* rearranged form of bare β-Si3N4(0001), one impact of a neutral 25 eV O atom, incident along the normal, on a line that passes 1.78 Å from N 0.8 Å below the top and 0.46 Å from Si 1.9 Å below the top, slab at 0 K, depths below the host's highest atom, negative above it: r²SCAN molecular dynamics (remark: one trajectory, not a mean) depth of the impinging particle after 24.7 fs of simulation time 0.75 Å, depth of the impinging particle after 32.2 fs of simulation time 0.54 Å, depth of the impinging particle after 48.3 fs of simulation time 0.44 Å, depth of the impinging particle after 71.8 fs of simulation time 0.49 Å, depth of the impinging particle after 122.4 fs of simulation time -0.14 Å, depth of the impinging particle after 185.6 fs of simulation time -0.80 Å
* free-standing ZrO2 slab (parent phase: tetragonal P42/nmc, orientation: (101), cation layers: 6), indexed on a 3.6 × 3.6 × 5.2 Å cell, bare, doped with 1 Zn for Zr and 1 O vacancy per 45 Å² cell, dopants in the second cation layer: r²SCAN on r²SCAN+rVV10 geometries (remark: the same calculation in r2SCAN+rVV10 missed its lab check; the doped film is only metastable with the dopants in the middle; includes a rearrangement of a face with the dopants in the middle) segregation energy relative to the film midplane, with E_seg < 0 meaning segregation is favourable -1.078 eV per Zn
* unmodified aluminum (111), ordered monolayer of the thiol C8H18S (R-SH → RS* + ½ H2, R = octyl), 3.63 molecules per nm², 1 per cell: r²SCAN+rVV10 on rev-vdW-DF2 geometries (remark: this kind of calculation missed its lab check; such changes were mostly too negative; a thicker slab binds a little more weakly) work function shift relative to the uncoated surface -0.93 eV
* Al(111)/Al0.67Sc0.33N(0001)/Mo(110) capacitor, listed top to bottom, with wurtzite Al0.67Sc0.33N, short-circuited, 8 cation planes thick, ordered alloy with zigzag chains of the rarer cation, bcc Mo and fcc Al strained to fit the film, abrupt single-domain model, polarized toward the top interface, at the interface that the polarization points toward: r²SCAN+rVV10 (remark: not checked against measurements) surface density of atomic contacts between the film's aluminum and the electrode's aluminum 3.6 per nm², shortest contact length between film Al and electrode Al atoms 2.73 Å, avg. film-to-electrode Al–Al contact length 2.73 Å, surface density of contacts between the film's Sc and the electrode's Al 10.9 per nm², minimum distance between Sc in the film and Al in the electrode 3.07 Å, interatomic distance averaged over Sc(film)···Al(electrode) contacts 3.12 Å
* 4H-silicon carbide, substitutional Rh on the Si site, 4H polytype, charge -1, spin 1, on the hexagonal site of Si, about Cs symmetry, nucleus: Si with 4 C at 1.84 to 1.90 Å, 3.1 Å from the atom with the most spin, mean of 2 alike: PBEsol on HSE06 geometries (remark: the ground state is unsure) spin density integrated over the atom's Voronoi cell 0.036 electrons
* monoclinic zirconia [P2_1/c, monoclinic], interstitial Fe, charge +3, 3 unpaired electrons, no free-carrier scattering, averaged over directions: PBEsol (partly with r²SCAN force constants) + T-matrix and Boltzmann transport (remark: the same calculation in r2SCAN missed its lab check on dopants that give free carriers; the defect's scattering is probably a little low; leaves out scattering by the defect's spin or reorientation; the host's anharmonic force constants fit less well than usual) defect density threshold for 10% suppression of κ_ph at T = 300 K 4.3e+19 cm^-3, defect density threshold for 50% suppression of κ_ph at T = 300 K 6.9e+20 cm^-3
* thermal ALD of RuSi on Ru/Si-terminated CsCl-type RuSi(110) from RuCp2, then SiCl4, then H2, doses: 10 Pa for 2 s then 100 Pa for 10 s then 100 Pa for 10 s, with 5 s purges: a mean-field microkinetic model on rev-vdW-DF2 (worse than guessing on published processes) (remark: this model missed its lab check; growth from the precursor alone may be false; the model has no sink for the precursor's carbon, so any that stays limits growth; no growth of RuSi, with solid SiC favoured; that may be false, as this functional puts deposition too far uphill) net growth per cycle (GPC) of Ru at 200 °C 0.00 atoms/nm², net growth per cycle (GPC) of Si at 200 °C 0.00 atoms/nm²
* W on Ga's site with added H near the interface of amorphous HfO2 on amorphous InGaZnO4, 6.1 Å into the amorphous InGaZnO4 from interface 1: r2SCAN meta-GGA (remark: one site in one model; this method missed its lab check) O-H bond distance, charge state +4 0.979 Å, O-H stretch harmonic vibrational frequency in the +4 charge state 3517 cm⁻¹, anharmonic O-H stretch LVM frequency, charge state +4 3300 cm⁻¹, harmonic O-D bond-stretching wavenumber, charge state q = +4 2561 cm⁻¹, O-D local vibrational mode (LVM) frequency with anharmonic correction, charge state +4 2446 cm⁻¹
* aqueous cleavage of the Si-B bond of SiH2(OH)-BH3⁻ (a cluster model of boron-doped silicon) by F⁻ with NH4⁺, 3 further explicit waters, etchant at 1 mol/L, its parts already together, direct path with no adduct: DLPNO-CCSD(T)/CBS//B3LYP-D4 plus ωB97M-V/SMD solvation (remark: this method missed its lab check; the change with temperature is unreliable) log10 of the per-bond transition state theory rate in s⁻¹ at 80 °C with 1 M preformed etchant complex -7.5
* gas-phase dissociative electron attachment e⁻ + Mn(OH)(acac) → Mn(OH) + acac⁻, acac: acetylacetonato: r²SCAN-D4//ωB97X-D3(BJ) (remark: not checked against measurements) reaction threshold energy from thermochemistry at 0 K 1.61 eV
* an extra Ga atom in amorphous TiN, relaxed from the largest voids, mean over sites: PBEsol on r²SCAN geometries (remark: the same calculation in r2SCAN missed its lab check; a learned potential made the glass; a lower path may be missing; other atoms move most in some hops; the glass settled further at some sites; single hops understate the barrier to diffusion) minimum migration energy for one hop 1.64 eV
* cleavage of the Si–H bond in Si(SiH3)3-H (Si cluster model) by aqueous HF2⁻, 6 further explicit waters, etchant at 1 mol/L, associative path: LC-ωPBE-D3(BJ)/SMD//B3LYP-D4 (remark: this method missed its lab check; the change with temperature is unreliable) log10 of the Eyring rate constant per bond (s⁻¹) at 80 °C and 1 M etchant -3.3
* Cl-covered Si0.5Ge0.5(100) surface (2×1, 1 Cl on each dimer atom), etch step (*Si)GeCl3 → *SiCl + GeCl2(g) (GeCl2 leaving; once the site has reacted with 2 HCl), at the Ge that starts bonded to Cl at 2.15, Cl at 2.15, Cl at 2.15 and Si at 2.43 Å, whose 2.15 Å bond breaks, whose 2.43 Å bond breaks, 1.22 nm² cell: HSE06-D3(BJ)//r²SCAN+rVV10 with a ωB97M-V cluster correction (remark: r2SCAN+rVV10 missed its lab check on barriers; includes the strain of a crowded layer; may include the relief of strain in an etched pit; one random arrangement of the alloy) ΔE‡_rev (adsorbed products → TS) 1.32 eV
* bixbyite indium oxide, substitutional Mo on the In site complexed with interstitial O, charge 0, spin 1/2, on the In site with 6 O at a mean 2.19 Å, about C1 symmetry, nucleus: Mo with 7 O at 1.80 to 2.38 Å, part of the defect and with the most spin: HSE06 hybrid DFT spin density integrated over the atom's Voronoi cell 0.832 electrons, spin-up minus spin-down s occupation in the atom's PAW sphere 0.003 electrons, N_d↑ − N_d↓ in the atom's PAW sphere 0.772 electrons, f-orbital spin population in the atom's PAW sphere 0.001 electrons
* Ga7AlAs8 [F-43m], Ca on Ga's site, an ordered alloy, on the 24g site with 4 As neighbours at a mean 2.46 Å: r2SCAN meta-GGA nearest-neighbor Ca-As distance (charge state 0) 2.73 Å, Ca dopant offset from the lattice site at q = 0 0.58 Å, nearest-neighbor Ca-As distance (charge state -1) 2.71 Å, Ca dopant offset from the lattice site at q = -1 0.08 Å
* tantalum nitride [Fm-3m, cubic], free-standing [111] NW (diameter 0.42 nm), 10 atoms per repeat, as Ta5N5, 300 K, current along the wire: RPBE on rescaled r²SCAN geometries (remark: not checked against measurements) ballistic conductance for a Fermi level shift of -0.2 eV 0.189 G₀, ballistic conductance for a Fermi level shift of -0.1 eV 0.0044 G₀, ballistic conductance for a Fermi level shift of +0.1 eV 0.0029 G₀, ballistic conductance for a Fermi level shift of +0.2 eV 0.122 G₀
* a-GaZnO (Ga:Zn = 1:2), O atom (bonded to 1 Ga and 3 Zn; 3.84 Å from the defect) at interstitial H (charge +1; as a hydroxyl; nearest metals Ga at 2.2 Å, Ga at 2.4 Å, Zn at 2.5 Å, Zn at 2.7 Å and Zn at 2.9 Å): LAK on r²SCAN geometries (remark: such values missed their lab check; a learned potential made the glass) electric quadrupole coupling constant C_Q of the O-17 nucleus -1.97 MHz
* initially clean Mo(110) surface with Cl at a coverage of 4.8 × 10¹⁴ cm⁻², recoil ejection of MoCl2 from the surface, kick along the outward normal to the group MoCl2 as a whole with ligands that it shared with its neighbours, which has 10 Mo-Mo and 4 Cl-Mo bonds to the surface and whose Mo lies 1.82 Å below the highest atom, 0.84 nm² cell at 0 K, one trajectory after a recoil of 9.885 eV: r²SCAN molecular dynamics F_restoring on MoCl2 at t = 197.96 fs 0.64 eV/Å, F_restoring on MoCl2 at t = 264.94 fs 0.23 eV/Å
* diamond cubic Si [Fd-3m], Ge on Si's site next to Se on Si's site, charge +1, spin 1/2, about C3v symmetry, nucleus: Si with 4 Si at 2.35 to 2.36 Å, 9.96 Å from the atom with the most spin, mean of 3 alike: r²SCAN on HSE06 geometries (remark: probably depends on the cell's size; the isotropic part lacks core polarization) isotropic hyperfine constant a(²⁹Si) -12.8 MHz, axial component b of the ²⁹Si hyperfine tensor (A∥ = a + 2b) -0.41 MHz
* Si-P bond breaking in the cluster Si(OH)3-PH2, modelling phosphorus-doped silicon, by HF2⁻ in aqueous solution, 3 further explicit waters, etchant at 1 mol/L, associative path: DLPNO-CCSD(T)/CBS//B3LYP-D4 plus ωB97M-V/SMD solvation (remark: this method missed its lab check) product-complex free energy at 25 °C, referenced to the free reactants -83.6 kJ/mol
* indium phosphide [F-43m, cubic], Mn_In at the P-core Lomer edge dislocation, Burgers vector 1/2⟨110⟩, line along ⟨110⟩, glide plane (001), core structure: 5/7 ring, one defect per 16.7 Å of line: HSE06 on r²SCAN geometries (remark: the same calculation in r2SCAN missed its lab check in Si; includes the potential of a charged line, which depends on the cell; the crystal between the cell's cores is strongly sheared) segregation energy to the dislocation for charge state -1, sign chosen so that positive means attraction 0.52 eV
* amorphous phase of In-Ga-Zn-O with 3:2:1 cation stoichiometry, O atom (bonded to 4 In; 2.73 Å from the defect) at an O vacancy (charge +2; the missing O was bonded to 4 In; nearest metals In at 2.2 Å, In at 2.4 Å, In at 2.5 Å, In at 2.5 Å and In at 3.0 Å): LAK on r²SCAN geometries (remark: such values missed their lab check; a learned potential made the glass) electric quadrupole coupling constant C_Q of the O-17 nucleus 3.50 MHz
* additional S atom in a-Ru50Ta50, mean over cells, no tunneling: PBEsol + harmonic transition-state theory on rescaled r²SCAN geometries and vibrations (remark: not checked against measurements; the chain of hops may not join up in DFT; mostly host atoms move at a saddle, so the prefactor is poor; for H in metallic glasses such barriers are mostly above the measured ones; a learned potential made the glass; may be off by several orders of magnitude) log₁₀ D (D in m²/s) at 25 °C -45.6, log₁₀ D (D in m²/s) at 100 °C -37.8, log₁₀ D (D in m²/s) at 400 °C -24.0
* sapphire (alumina), substitutional Bi on the Al site, charge -1, spin 1/2, about C3 symmetry: HSE06 hybrid DFT total spin population on the Al atoms 0.05 electrons, total spin population on the Bi atoms 0.49 electrons, total spin population on the O atoms 0.46 electrons
* amorphous phase of In-Ga-Zn-O with 1:3:6 cation stoichiometry, Ga atom (bonded to 4 O; 3.42 Å from the defect) at an O vacancy (charge +2; the missing O was bonded to 1 Ga and 3 Zn; nearest metals Ga at 2.0 Å, Zn at 2.1 Å, Zn at 2.7 Å, Zn at 2.8 Å and Ga at 3.4 Å): r2SCAN meta-GGA (remark: such values missed their lab check; a learned potential made the glass) C_Q (e²qQ/h) of ⁷¹Ga -12.1 MHz, quadrupolar asymmetry parameter η_Q 0.42
* fluorine-passivated β-Ga2O3(010) with 11.6 fluorine atoms per nm², ligand transfer F* + CH3COCl → Cl* + CH3COF, which hands Cl to a top Ga atom (originally bonded to 3 F and 2 O), 1.37 nm² cell: r²SCAN+rVV10 (remark: the ligand ends on another atom; the surface is metastable, as it has a lower form) Cl···Ga distance in the product between the atoms meant to bond 3.57 Å
* GeO2(110) (rutile, initially clean) + 8.4 HCl(ads) per nm², removal of one surface atom as H2O(g), 1.07 nm² cell: rev-vdW-DF2//r²SCAN+rVV10 (remark: not checked against measurements; an upper bound; sensitive to the slab's thickness) energy cost of removal at the easiest site found, with any ligands abstracted from the surface 1.02 eV
* In_i near the a-Al2O3/a-InGa3Zn2O8 interface, 5.7 Å into the amorphous InGa3Zn2O8 from interface 2, bonded to 6 O at charge +3, bonded to 1 In + 3 O at charge +1: HSE06 hybrid DFT (remark: one site in one model; one charge is only metastable; the glass itself may hold the carrier; not converged with the cell's size; this method missed its lab check) (+3/+2) charge transition level above the VBM of amorphous InGa3Zn2O8 3.60 eV, E_CBM(a-InGa3Zn2O8) − ε(+3/+2) -0.74 eV, (+3/+2) charge transition level above the VBM of amorphous Al2O3 3.19 eV, E_CBM(a-Al2O3) − ε(+3/+2) 2.24 eV, (+3/+1) charge transition level above the VBM of amorphous InGa3Zn2O8 3.03 eV, E_CBM(a-InGa3Zn2O8) − ε(+3/+1) -0.17 eV
* thermal ALD of Ni2Al3 on Al-terminated Ni2Al3(10-11) from Ni(EtCp)2, then Al(CH3)2Cl, then H2, doses: 10 Pa for 2 s then 100 Pa for 10 s then 100 Pa for 10 s, with 5 s purges: a mean-field microkinetic model on r²SCAN+rVV10//rev-vdW-DF2 (worse than guessing on published processes) (remark: this model missed its lab check; the model has no sink for the precursor's carbon, so any that stays limits growth; no growth of Ni2Al3; that may be false, as this functional puts deposition too far uphill) net growth per cycle (GPC) of Al at 100 °C 0.00 atoms/nm², net growth per cycle (GPC) of Ni at 100 °C 0.00 atoms/nm²
* gas-phase reaction TaF5(AsH3) → TaF5 + AsH3: a collision-limit estimate on PBE0-D3(BJ) (remark: not checked against measurements; at the collision or kT/h limit) common logarithm of an upper bound on the high-pressure-limit rate constant in s⁻¹ at 300 °C 13.1
* germanium [Fd-3m, cubic], ordered alloy with Se substituting for 1 of 16 Ge atoms, neutral Ge15Se cell of symmetry F-43m, in tension along [111], other stresses relaxed: r2SCAN meta-GGA deformation energy ΔE at 15% strain in tension 120.6 meV atom⁻¹, deformation energy ΔE at 16.2% strain in tension 138.2 meV atom⁻¹, deformation energy ΔE at 17.5% strain in tension 156.1 meV atom⁻¹, deformation energy ΔE at 20% strain in tension 191.8 meV atom⁻¹, deformation energy ΔE at 22.5% strain in tension 225.0 meV atom⁻¹
* rearranged form of fluorinated wurtzite ZnO(10-10), with F, recoil ejection of O from the surface, kick 25° from the outward normal at a random open azimuth to the O atom, which has 3 O-Zn bonds to the surface and lies 1.73 Å below the highest atom, 1.34 nm² cell at 0 K: r²SCAN+rVV10 on r²SCAN geometries (remark: not checked against measurements) vertical dissociation energy for removing a neutral oxygen atom at fixed geometry 6.77 eV